Calculated properties

At the DFT-PBEsol level, BeFeNiSi [F-43m] shows a formation enthalpy of -0.56 eV per atom.

At the SevenNet-l3i5 (machine-learned potential) level, AgCu3Ni2AlSn [Pmm2] (2/2 superlattice) shows a formation enthalpy of -0.11 eV per atom.

According to DFT-PBEsol, Sc2In2AlGaN6 [Cm] (2/2 superlattice) (remark: doubtful: it includes the strain energy of another functional's geometry) has a formation enthalpy of -0.93 eV per atom.

At the DFT-PBE level, TaNbGa6 [Cmme] (2 + 2 superlattice) shows a formation enthalpy of -0.23 eV per atom.

According to MACE-MPA-0 (machine-learned potential), Pt3Pb2TeS [R3m] has a formation enthalpy of -0.27 eV per atom.

According to SevenNet-l3i5 (machine-learned potential), In2AlGaO6 [R3] (2 + 2 superlattice) has a formation enthalpy of -1.94 eV per atom.

According to WC, BaPBr [Cc] (remark: doubtful: it includes the strain energy of another functional's geometry) has a formation enthalpy of -1.09 eV per atom.

According to PET-OMAD-S+D3(BJ) (machine-learned potential), La4SbBi3 [Pm-3m] has a formation enthalpy of -0.87 eV per atom.